First-principles data

bare Mo(110), Cl atom (bonded to 3 Mo of the surface; one of 3 alike) of reacted SiMeCl3 (split into CH3Si (on Mo) and 3 × Cl (on Mo)), coverage 0.89 per nm² by RPBE ΔSCF on r²SCAN+rVV10 geometries (remark: not checked against measurements; other products may be lower) => core-level Cl 2p3/2 binding-energy shift (relative to Cl bonded to Si in gaseous SiMeCl3, after adding the adsorbate-free surface's work function) -2.24 eV
(0001) face of wurtzite-structure ZnO after hydroxylation, carrying 5.6 OH bridges per nm², Cl atom (bonded to Zn of the surface) of reacted SiH2Cl2 (split into ClH2Si (on O) and Cl (on Zn)), coverage 0.92 per nm² by r²SCAN ΔSCF on r²SCAN+rVV10 geometries (remark: not checked against measurements; the slab has an unscreened polarization field; other products may be lower) => core-level Cl 2p3/2 binding-energy shift (relative to Cl bonded to Si in gaseous SiH2Cl2) -4.93 eV, initial-state part of the Cl 2p3/2 shift (relative to Cl bonded to Si in gaseous SiH2Cl2) -2.93 eV, final-state (screening) part of the Cl 2p3/2 shift (relative to Cl bonded to Si in gaseous SiH2Cl2) -2.00 eV
hydroxylated m-ZrO$_2$($\bar{1}$11) at a bridging OH coverage of 4.5 nm⁻², Cl atom (bonded to Zr of the surface; accepting 2 H bonds from O) of reacted SOCl2 (split into OS (on O and Zr), HCl (with H from the slab, on Zr) and Cl (on Zr)), coverage 0.75 per nm² by PBEsol ΔSCF on r²SCAN+rVV10 geometries (remark: not checked against measurements; other products may be lower) => core-level Cl 2p3/2 binding-energy shift (relative to Cl bonded to S in gaseous SOCl2) -4.14 eV
clean amorphous HfO$_2$ surface, Cl atom (in Cl3Hf; bonded to Hf; Cl-Hf 2.34 Å) of reacted HfCl4 (split into Cl3Hf (on Hf and O) and Cl (on Hf)), coverage 0.84 per nm² by HSE06 ΔSCF on r²SCAN+rVV10 geometries (remark: not checked against measurements; one small patch, and a learned potential made the glass; other products may be lower) => core-level Cl 2p3/2 binding-energy shift (relative to Cl bonded to Hf in gaseous HfCl4) -2.10 eV
bare NiAl(110), Cl atom (bonded to W, and to Al of the surface; Cl-W 2.73 Å, Cl-surface Al 2.26 Å; one of 2 alike) of intact adsorbed WCl6, coverage 1.08 per nm² by RPBE ΔSCF on r²SCAN+rVV10 geometries (remark: not checked against measurements; partly dissociated, with a bond stretched by over 18%; may be in another magnetic state; at best metastable, as a reacted form is lower) => core-level Cl 2p3/2 binding-energy shift (relative to Cl bonded to W in gaseous WCl6, after adding the adsorbate-free surface's work function) -2.68 eV
bare β-Ga$_2$O$_3$ (010) surface, Cl atom (bonded to 2 Ga of the surface) of reacted SiMe3Cl (split into C3H9Si (on O) and Cl (on Ga)), coverage 0.73 per nm² by PBEsol ΔSCF on r²SCAN+rVV10 geometries (remark: not checked against measurements; the surface is metastable, as it has a lower form; other products may be lower) => core-level Cl 2p3/2 binding-energy shift (relative to Cl bonded to Si in gaseous SiMe3Cl) 0.03 eV
pristine iridium (111) substrate, Cl atom (in Cl2MoO; bonded to Mo) of the adsorbed product of the step MoO2Cl2 → MoOCl2* + O*, coverage 0.98 per nm² by PBEsol ΔSCF on r²SCAN+rVV10 geometries (remark: not checked against measurements; the product may have lower forms) => core-level Cl 2p3/2 binding-energy shift (relative to Cl bonded to Mo in gaseous MoO2Cl2, after adding the adsorbate-free surface's work function) -2.69 eV
bare bixbyite In2O3(111), Cl atom (bonded to O of the surface) of reacted Cl2 (split into Cl (on O) and Cl (on In)), coverage 0.56 per nm² by PBEsol ΔSCF on r²SCAN+rVV10 geometries (remark: not checked against measurements; other products may be lower; less sure, as electrons probably drifted into a level that the hole pulls down) => core-level Cl 2p3/2 binding-energy shift (relative to Cl bonded to Cl in gaseous Cl2) -2.55 eV
AlN(0001), with OH on three in four of the top Al atoms and H2O on the rest, Cl atom (bonded to Mo; one of 2 alike) of intact adsorbed MoO2Cl2, coverage 1.00 per nm² by PBEsol ΔSCF on r²SCAN+rVV10 geometries (remark: not checked against measurements; the slab has an unscreened polarization field; the surface is metastable, as it has a lower form; less sure, as electrons probably drifted into a level that the hole pulls down) => core-level Cl 2p3/2 binding-energy shift (relative to Cl bonded to Mo in gaseous MoO2Cl2) -2.72 eV
pristine palladium (111) substrate, Cl atom (in Cl3Si; bonded to Si; one of 2 alike) of reacted Si2Cl6 (split into Cl3Si (on Pd), 2 × Cl (on Pd) and ClSi (on Pd)), coverage 0.95 per nm² by PBEsol ΔSCF on r²SCAN+rVV10 geometries (remark: not checked against measurements; other products may be lower) => core-level Cl 2p3/2 binding-energy shift (relative to Cl bonded to Si in gaseous Si2Cl6, after adding the adsorbate-free surface's work function) -2.74 eV
bare β-Si$_3$N$_4$ (10$\bar{1}$0) surface, Cl atom (bonded to Si of the surface; one of 2 alike) of reacted AlCl3 (split into AlCl (on N) and 2 × Cl (on Si)), coverage 0.76 per nm² by PBEsol ΔSCF on r²SCAN+rVV10 geometries (remark: not checked against measurements; other products may be lower) => core-level Cl 2p3/2 binding-energy shift (relative to Cl bonded to Al in gaseous AlCl3) -0.98 eV
α-Al$_2$O$_3$(1$\bar{1}$02) after hydroxylation, with 4.1 OH/nm² in terminal and 4.1 OH/nm² in bridging positions, Cl atom (bonded to Hf, and to Al of the surface; accepting an H bond from O; one of 2 alike) of intact adsorbed HfCl4, coverage 0.82 per nm² by PBEsol ΔSCF on r²SCAN+rVV10 geometries (remark: not checked against measurements; a bond of the surface opens) => core-level Cl 2p3/2 binding-energy shift (relative to Cl bonded to Hf in gaseous HfCl4) -2.49 eV
GaN(10$\bar{1}$0) (clean surface), Cl atom (bonded to Si, and to Ga of the surface; Cl-Si 2.48 Å, Cl-surface Ga 2.31 Å) of intact adsorbed Si2Cl6, coverage 1.01 per nm² by PBEsol ΔSCF on r²SCAN+rVV10 geometries (remark: not checked against measurements; partly dissociated, with a bond stretched by over 18%; at best metastable, as a reacted form is lower) => core-level Cl 2p3/2 binding-energy shift (relative to Cl bonded to Si in gaseous Si2Cl6) -2.36 eV
clean (001) face of TiSi$_2$ in the C54 structure, Cl atom (bonded to Si, and to Ti of the surface; one of 2 alike) of intact adsorbed SiCl2, coverage 0.64 per nm² by PBEsol ΔSCF on r²SCAN+rVV10 geometries (remark: not checked against measurements; the thin slab distorts; the surface is metastable, as it has a lower form; at best metastable, as a reacted form is lower) => core-level Cl 2p3/2 binding-energy shift (relative to Cl bonded to Si in gaseous SiCl2, after adding the adsorbate-free surface's work function) -2.78 eV
pristine rhodium (111) substrate, Cl atom (bonded to Nb) of intact adsorbed NbCl5, coverage 1.01 per nm² by RPBE ΔSCF on r²SCAN+rVV10 geometries (remark: not checked against measurements; at best metastable, as a reacted form is lower; a charge-transfer final state, so the main line may lie higher) => core-level Cl 2p3/2 binding-energy shift (relative to Cl bonded to Nb in gaseous NbCl5, a mean over 5 such atoms, after adding the adsorbate-free surface's work function) -3.20 eV
bare anatase TiO2(101), Cl atom (in Cl3Si; bonded to Si) of reacted SiCl4 (split into Cl3Si (on O and Ti) and Cl (on Ti)), coverage 0.86 per nm² by r²SCAN ΔSCF on r²SCAN+rVV10 geometries (remark: not checked against measurements; other products may be lower) => core-level Cl 2p3/2 binding-energy shift (relative to Cl bonded to Si in gaseous SiCl4) -1.21 eV, initial-state part of the Cl 2p3/2 shift (relative to Cl bonded to Si in gaseous SiCl4) -0.05 eV, final-state (screening) part of the Cl 2p3/2 shift (relative to Cl bonded to Si in gaseous SiCl4) -1.16 eV